Relaxed structures from a DFT study of the reaction Al(CH3)2Cl* → Al(CH3)2* + Cl* on Al/Rh-terminated RhAl(110) precovered with 5.9 Cl per nm²

They can include metastable forms and reference structures, such as a clean host or a free molecule. Learned potentials proposed many of the starting structures, and made any amorphous part.

A slab (Al32Cl6Rh32), relaxed in rev-vdW-DF2 with the first 32 atoms held:
70
Lattice="10.3569 0 0 -3.4523 9.7646 0 0 0 25" pbc="T T F"
Rh 0.863 1.221 6
Al 3.452 1.221 6
Rh 6.042 1.221 6
Al 8.631 1.221 6
Al 0 3.662 6
Rh 2.589 3.662 6
Al 5.178 3.662 6
Rh 7.768 3.662 6
Rh -0.863 6.103 6
Al 1.726 6.103 6
Rh 4.315 6.103 6
Al 6.905 6.103 6
Al -1.726 8.544 6
Rh 0.863 8.544 6
Al 3.452 8.544 6
Rh 6.042 8.544 6
Al 0 0 8.114
Rh 2.589 0 8.114
Al 5.178 0 8.114
Rh 7.768 0 8.114
Rh -0.863 2.441 8.114
Al 1.726 2.441 8.114
Rh 4.315 2.441 8.114
Al 6.905 2.441 8.114
Al -1.726 4.882 8.114
Rh 0.863 4.882 8.114
Al 3.452 4.882 8.114
Rh 6.042 4.882 8.114
Rh -2.589 7.324 8.114
Al 0 7.324 8.114
Rh 2.589 7.324 8.114
Al 5.179 7.324 8.114
Rh 0.863 1.22 10.198
Al 3.46 1.22 10.201
Rh 6.042 1.22 10.204
Al 8.623 1.221 10.201
Al -0.007 3.644 10.234
Rh 2.585 3.654 10.198
Al 5.172 3.678 10.246
Rh 7.751 3.677 10.229
Rh -0.863 6.103 10.205
Al 1.717 6.091 10.236
Rh 4.315 6.103 10.187
Al 6.914 6.114 10.236
Rh 0.88 8.529 10.229
Al 3.459 8.528 10.246
Al -1.719 8.562 10.234
Rh 6.045 8.552 10.199
Rh 2.613 0.07 12.201
Rh 9.47 2.372 12.201
Rh 4.254 2.45 12.217
Rh 0.779 4.868 12.227
Rh -2.506 7.338 12.226
Rh 4.377 9.756 12.217
Rh 5.999 5 12.282
Rh 2.632 7.205 12.282
Al 6.815 2.496 12.361
Al 3.47 4.831 12.378
Al 5.16 7.374 12.378
Al 1.817 9.709 12.36
Al 0.035 -0.001 12.477
Al 1.693 2.442 12.477
Al -1.718 4.88 12.476
Al -0.008 7.325 12.475
Cl 4.281 0.87 14.244
Cl 7.802 1.571 14.245
Cl 1.338 3.608 14.43
Cl 7.374 4.883 14.407
Cl 1.255 7.326 14.407
Cl 7.298 8.603 14.431
